Calculated properties

With r2SCAN+D3(BJ), we obtain for PtVSSe₃ (space group #8) a heat of formation of -0.64 eV/atom.